Calculated properties

Crystal & Case & Theory & Remark & Shortest bond from adsorbate H to surface Ti [Å] & Largest change in H-H bond length on adsorption [Å] \\
\hline
H2 adsorbed on bare TiN(111), ending in Ti & coverage 1.08 per nm², intact & r2SCAN+rVV10 & the slab's magnetism is unchecked; the slab's magnetism is probably much exaggerated; at best metastable, as a reacted form is lower in r2SCAN+rVV10 & 1.88 & 0.119 \\